| formula | system | method | remark | result |
|---|---|---|---|---|
| In_Hf point defect close to the interface of amorphous HfO2 on amorphous InGa3Zn2O8 | 5.7 Å deep into the amorphous HfO2 from interface 2, 7-fold coordinated by O, Fermi level at a-InGa3Zn2O8 VBM, tetragonal In and hcp Hf as references | HISS | one site in one model; includes a wider rearrangement of the stack; a hybrid's energy for a metal is a doubtful reference; not checked against measurements | ΔH_f (q = -1) 9.36 eV |
| atomic H on PF3-precovered (4.3 nm⁻²) Co/Si-terminated CoSi(100) | slab area 1.17 × 10⁻¹⁴ cm² per cell | optB88-vdW//rev-vdW-DF2 | the same calculation in rev-vdW-DF2 missed its lab check on clean surfaces | E_form (ref. H2(g)) -0.22 eV; change in E_ads with respect to the pristine surface (positive = less strongly bound) -0.03 eV |
| O-vacancy defect in an a-In-Sn-O film composition of In:Sn = 5:1 (atomic) | O environment 2In + 1Sn, 4-site mean, E_F at the conduction band edge, with respect to ½O2 | hybrid DFT (HSE06) | a learned potential made the glass; not checked against measurements | charged-state formation energy (q = +2) 1.63 eV |
| AlHF_ads on platinum (111) | - | r2SCAN+rVV10//rev-vdW-DF2 | the same calculation in rev-vdW-DF2 missed its lab check; some starts fell apart, so it may be short-lived | formation energy using bulk aluminum and the gas-phase HF molecule as references -2.88 eV |
| Rh(CH2CHCHCH2)Cp adsorbed on Rh(111) precovered with 10.2 O per nm² | slab area 1.57 × 10⁻¹⁴ cm² per cell | optB88-vdW//rev-vdW-DF2 | the same calculation in rev-vdW-DF2 missed its lab check on clean surfaces | formation energy (against Rh(CH2CHCHCH2)Cp(g)) -1.63 eV; change in E_ads with respect to the pristine surface (positive = less strongly bound) 1.18 eV |
| Mo/Si-terminated tetragonal MoSi2(110) with adsorbed cyclo[CH(SiCl2)CHCHCHCH] | - | rev-vdW-DF2 | this method missed its lab check | formation energy relative to HCl(g), SiH4(g), CH4(g) and H2(g) 1.55 eV |
| SiH3SiHSiH3 adsorbed on Si-terminated C54-TiSi2(111) precovered with 3.9 (Cp) per nm² | slab area 1.82 × 10⁻¹⁴ cm² per cell | rev-vdW-DF2 | this method missed its lab check on clean surfaces; the layer rearranges into a higher form than its reference, and a lower one may exist; the layer has a lower arrangement that the search missed | ΔE_form (ref. SiH4(g) and H2(g)) 0.69 eV |
| Al(CH3) adsorbed on Al/Rh-terminated RhAl(110) precovered with 6.9 Al(CH3) per nm² | 1.01 nm² cell | r2SCAN+rVV10//rev-vdW-DF2 | the same calculation in rev-vdW-DF2 missed its lab check on clean surfaces | E_f [reference phases: Al(s), CH4(g), H2(g)] -0.06 eV; change in E_ads with respect to the pristine surface (positive = less strongly bound) 0.95 eV |
| SiH3SiH2 adsorbed on the (110) face of molybdenum already covered with 2.3 cyclopentadienyl ligands per square nanometer | slab area 1.75 × 10⁻¹⁴ cm² per cell | RPBE//rev-vdW-DF2 | the same calculation in rev-vdW-DF2 missed its lab check on clean surfaces; an adsorbate has partly split; an adsorbed state may be short-lived | ΔE_form (ref. SiH4(g) and H2(g)) -2.09 eV |
| vacant O site near the interface of the ZrO2/SiO2 stack on the (001) face of Si | 2.3 Å into the amorphous SiO2 from interface 3, the second interface of SiO2 with ZrO2, at a site bonded to 2 Si, Fermi level at the VBM of Si, against O2 molecules | HISS | one site in one model; includes a wider rearrangement of the stack; not converged with the cell's size; not checked against measurements | ΔH_f (q = +2) 5.59 eV |
| H_i in a-In-Al-Zn-O (In:Al:Zn = 3:1:2) | averaged across sites, E_F at the CBM, relative to half the H2 energy | HISS | a learned potential made the glass; not checked against measurements | charged-state formation energy (q = +1) -0.39 eV; formation energy of the defect with charge -1 (non-hydride configurations excluded at charge -1) 0.73 eV |
| vacant oxygen site near the boundary between the HfO2 overlayer and indium-terminated InP(001) | 3.3 Å into the amorphous HfO2 from interface 1, the upper cation-terminated (001) face of InP against HfO2, at a site bonded to 4 Hf, Fermi level at the VBM of InP, against O2 molecules | DFT (r2SCAN) | one site in one model; not converged with the cell's size; a lower structure may be missing; not checked against measurements | ΔH_f (q = +2) 0.29 eV |
| Cu(P(CH3)3) adsorbed on Al/Cu-terminated η2-CuAl(001) (axes b < c < a) | - | rev-vdW-DF2 | this method missed its lab check | E_f (vs. Cu(s), CH4(g), PH3(g), H2(g)) 0.20 eV |
| CH3O adsorbed on the Ir(111) surface precovered with 3.9 × 10^14 CO/cm² | slab area 1.03 × 10⁻¹⁴ cm² per cell | optB88-vdW//rev-vdW-DF2 | the same calculation in rev-vdW-DF2 missed its lab check on clean surfaces | reaction energy to form it from the gases CH4, H2O and H2 1.18 eV; change in E_ads with respect to the pristine surface (positive = less strongly bound) 0.11 eV |
| atomic Al adsorbed on Al/Sc-terminated Al3Sc(111) precovered with 15.3 Al per nm² | slab area 2.03 × 10⁻¹⁴ cm² per cell | rev-vdW-DF2 | this method missed its lab check on clean surfaces; an adsorbed state may be short-lived | formation energy relative to Al(s) 0.39 eV |
| interstitial oxygen near the interface between amorphous HfO2 and the underlying amorphous InGaZnO4 | host a-InGaZnO4, depth from interface 2: 4.5 Å, bonded neighbors: 2 O at q = +2, 1 In and 2 Zn at q = -2, Fermi level: VBM of a-InGaZnO4, reservoir: O2 molecules | HISS | one site in one model; not converged with the cell's size; not checked against measurements | ΔH_f (q = +2) -1.49 eV; ΔH_f (q = +1) -0.56 eV |